vdW-DF-cx predicts that YTe₃ (space group Cmcm) has a density of states within about 0.2 eV of the Fermi level of 0.239 states/eV per atom.
DFT-PBEsol predicts that Sn₂CuCo(112̄0) (space group P3̄m1) (7.9 Å thick layer) has a density of states within about 0.2 eV of the Fermi level of 0.758 states/eV per atom.
DFT-PBE predicts that NiCoGeSi(010) (space group P2₁/m) (4.9 Å thick layer) has a density of states within about 0.2 eV of the Fermi level of 0.656 states/eV per atom.
DFT-PBEsol predicts that the (100) surface of SrPd2P2 (space group I4/mmm) (8.4 Å film) (remark: doubtful) has a density of states within about 0.2 eV of the Fermi level of 0.410 states/eV per atom.
PBE+D3(BJ) predicts that HfMoS4 (space group Pm) has a density of states within about 0.2 eV of the Fermi level of 0.536 states/eV per atom.
DFT-PBEsol gives MoNaO₂(112̄0) (space group R3̄m) (8.5 Å thick layer) a density of states within about 0.2 eV of the Fermi level of 0.368 states/eV per atom.
PW91 predicts that the (111) surface of Cu3Pt (space group Pm-3m) (6.5 Å film) (remark: doubtful) has a density of states within about 0.2 eV of the Fermi level of 0.349 states/eV per atom.
DFT-PBE predicts that MoGeSi(110) (space group I4mm) (6.9 Å thick layer) has a density of states within about 0.2 eV of the Fermi level of 0.733 states/eV per atom.
DFT (LDA) predicts that CSi₃ (space group P3m1) has a density of states within about 0.2 eV of the Fermi level of 0.165 states/eV per atom.
DFT-PBEsol predicts that BiBa₂Sb₂(001) (space group Immm) (5.0 Å thick layer) has a density of states within about 0.2 eV of the Fermi level of 0.731 states/eV per atom.
DFT (LDA) gives AuInTe2 (space group P3m1) a density of states within about 0.2 eV of the Fermi level of 0.245 states/eV per atom.
DFT-PBE gives a (101̄0) slab of W₂Ta (film thickness ~8 Å, {211}-oriented with respect to the parent cubic axes, Nb in place of the outermost W) a density of states within about 0.2 eV of the Fermi level of 0.986 states/eV per atom.
DFT-PBEsol predicts that PtRh(110) (space group P4/mmm) (9.6 Å thick layer) has a density of states within about 0.2 eV of the Fermi level of 1.886 states/eV per atom.
DFT-PBEsol gives AgZr₂(001) (space group I4/mmm) (11.9 Å thick layer) a density of states within about 0.2 eV of the Fermi level of 1.359 states/eV per atom.
DFT-PBE predicts that Zn₂CaSi₂(100) (space group Imm2) (8.2 Å thick layer) has a density of states within about 0.2 eV of the Fermi level of 0.359 states/eV per atom.
DFT (r2SCAN) gives a (110) slab of Cu (~11 Å thick) a density of states within about 0.2 eV of the Fermi level of 0.275 states/eV per atom.
DFT-PBEsol gives the (010) surface of NiGe (space group Pmmn) (10.1 Å film) a density of states within about 0.2 eV of the Fermi level of 0.412 states/eV per atom.
DFT-PBE predicts that TiSi(010) (space group Cmmm) (12.3 Å thick layer) has a density of states within about 0.2 eV of the Fermi level of 0.697 states/eV per atom.
DFT-PBE gives Ag₃Mg (space group I4/mmm) a density of states within about 0.2 eV of the Fermi level of 0.284 states/eV per atom and a mean Fermi velocity of 12.90 10⁵ m/s.
PW91 gives PdSe(101̄0) (space group P6₃/mmc) (13.3 Å thick layer) a density of states within about 0.2 eV of the Fermi level of 0.519 states/eV per atom.
DFT (LDA) predicts that a (001) film of NbB (about 8 Å thick, with Mo for the outermost Nb) has a density of states within about 0.2 eV of the Fermi level of 0.570 states/eV per atom.
DFT-PBE predicts that VLaLiO₄(100) (space group P4/nmm) (7.6 Å thick layer) has a density of states within about 0.2 eV of the Fermi level of 0.311 states/eV per atom and a largest spin moment on one atom of 0.739 μB.
DFT (r2SCAN) predicts that PbAu₂Ca₂(100) (space group P4/mbm) (11.9 Å thick layer) (remark: doubtful) has a density of states within about 0.2 eV of the Fermi level of 0.465 states/eV per atom.
DFT (r2SCAN) gives MoWGeSi₃(010) (space group Amm2) (9.1 Å thick layer) a density of states within about 0.2 eV of the Fermi level of 0.413 states/eV per atom.
DFT (r2SCAN) gives NiFeB₂(010) (space group Pmc2₁) (3.9 Å thick layer) a density of states within about 0.2 eV of the Fermi level of 0.408 states/eV per atom, a spin polarisation near the Fermi level of -35.66 % and a largest spin moment on one atom of 2.204 μB.
AM05 gives PtHfSi₂(100) (space group Pmn2₁) (6.2 Å thick layer) a density of states within about 0.2 eV of the Fermi level of 0.443 states/eV per atom.
PBE+SOC gives a (110) slab of RuHf (~9 Å thick) a density of states within about 0.2 eV of the Fermi level of 0.594 states/eV per atom.
DFT-PBE gives the (11-20) surface of CoCuSn (space group P63/mmc) (8.5 Å film) a density of states within about 0.2 eV of the Fermi level of 1.026 states/eV per atom.
DFT-PBE predicts that the (110) surface of Li2MgTl (space group Fm-3m) (7.1 Å film) has a density of states within about 0.2 eV of the Fermi level of 0.372 states/eV per atom.
vdW-DF2 predicts that the (100) surface of TaNiAl2 (space group I-4m2) (3.8 Å film) (remark: doubtful) has a density of states within about 0.2 eV of the Fermi level of 0.595 states/eV per atom.
rev-vdW-DF2 gives a (100) slab of WTaGe₂Si₂ (thickness: approx. 8 Å, indexing: ordered cell, substitution: C for outermost Ge) (remark: doubtful) a density of states within about 0.2 eV of the Fermi level of 0.519 states/eV per atom.
DFT-PBEsol predicts that Al₃Ir (space group R3̄m) has a density of states within about 0.2 eV of the Fermi level of 0.397 states/eV per atom.